crystal  space group  case  functional  average volume per atom [Å³ per atom]
CrIr3Ru2  Amm2  -0.5% uniaxial strain along [010]  SevenNet-0 (machine-learned potential)  14
Al3NbMo4  P4/mmm  -1% biaxial strain in the (100) plane  GGA-PBEsol  15